Calculated properties

hybrid DFT (HSE06) predicts that a defect pair of Y substituting for Zr and Y substituting for Zr in ordered Hf0.5Zr0.5O2 in Pc (polar orthorhombic phase, Hf and Zr in alternate (001) planes, charge -1, spin 1/2, about C1 symmetry, nucleus: Zr with 7 O at 1.98 to 2.27 Å, 3.09 Å from the atom with the most spin) (remark: this charge is never the stable one; the isotropic part lacks core polarization) has a ⁹¹Zr dipolar hyperfine term T (A∥ = a_iso + 2T) of -0.23 MHz. DD-PBE0 on HSE06 geometries predicts that Pd on Zr's site in monoclinic ZrO2 in P21/c (charge -1, spin 1/2, about C1 symmetry, nucleus: Zr with 7 O at 2.00 to 2.32 Å, 3.94 Å from the atom with the most spin) (remark: hardly checked against measurements for such a metal; the isotropic part lacks core polarization) has a ⁹¹Zr dipolar hyperfine term T (A∥ = a_iso + 2T) of -1.37 MHz. DD-PBE0 on HSE06 geometries predicts that Si on Al's site next to Zr on Al's site in wurtzite AlN in P63mc (charge +1, spin 1/2, about C1 symmetry, nucleus: Zr with 5 N at 2.03 to 2.73 Å, part of the defect and with the most spin) (remark: hardly checked against measurements for such a metal; the orbital term is left out, and may be large; the isotropic part lacks core polarization) has a ⁹¹Zr dipolar hyperfine term T (A∥ = a_iso + 2T) of 17.9 MHz. hybrid DFT (HSE06) gives a defect pair of Zr substituting for Al and F substituting for O in alpha-aluminium oxide (charge -1, spin 1/2, about C1 symmetry, nucleus: Zr with 5 O at 2.06 to 2.37 Å and 1 F at 2.11 Å, part of the defect and with the most spin) (remark: hardly checked against measurements for such a metal; the orbital term is left out, and may be large; the isotropic part lacks core polarization) a ⁹¹Zr dipolar hyperfine term T (A∥ = a_iso + 2T) of 22.4 MHz. DD-PBE0 on HSE06 geometries predicts that a defect pair of Zr substituting for Si and S substituting for O in α-quartz silicon dioxide in P3_221 (charge +3, spin 1/2, about C1 symmetry, nucleus: Zr with 6 O at 1.88 to 2.63 Å, part of the defect, 3.82 Å from the atom with the most spin) (remark: the isotropic part lacks core polarization) has a ⁹¹Zr dipolar hyperfine term T (A∥ = a_iso + 2T) of -0.24 MHz. hybrid DFT (HSE06) gives a defect pair of H at an interstitial site and La substituting for Zr in zircon (ZrSiO4) (charge -1, spin 1/2, about C1 symmetry, nucleus: Zr with 8 O at 2.15 to 2.36 Å, with the most spin) (remark: hardly checked against measurements for such a metal; this charge is never the stable one; the orbital term is left out, and may be large; the isotropic part lacks core polarization) a ⁹¹Zr dipolar hyperfine term T (A∥ = a_iso + 2T) of 26.4 MHz. r2SCAN on HSE06 geometries predicts that a defect pair of an O vacancy and Zr substituting for Hf in HfO2 (hafnium dioxide) in Pca2_1 (charge -1, spin 1/2, on the O site with 4 Hf at a mean 2.18 Å, about C1 symmetry, nucleus: Zr with 6 O at 2.10 to 2.42 Å, part of the defect and with the most spin) (remark: hardly checked against measurements for such a metal; the electron may be partly the host's own; the orbital term is left out, and may be large; the isotropic part lacks core polarization; in a test radical the isotropic part was over 25% off the all-electron value) has a ⁹¹Zr dipolar hyperfine term T (A∥ = a_iso + 2T) of 8.84 MHz.